α-cristobalite SiO₂(101) slab with single (Q3) silanols at a coverage of 4.9 nm⁻², C atom (in C10H10LaO3; bonded to H and 2 C; C-C 1.38 to 1.42 Å) of the adsorbed product of the step O-La(C5H5)2* + O3 → O-La(C5H5)(C5H5O3)* (earlier: LaCp3 binds at O-H and loses Cp as CpH), 0.61 nm⁻² coverage by r²SCAN ΔSCF on r²SCAN+rVV10 geometries (remark: not checked against measurements; the product may have lower forms; less sure, as electrons probably drifted into a level that the hole pulls down) → core-level C 1s binding-energy shift (relative to C bonded to H, 2 C and La in gaseous LaCp3) 0.28 eV, final-state (screening) part of the C 1s shift (relative to C bonded to H, 2 C and La in gaseous LaCp3) -0.47 eV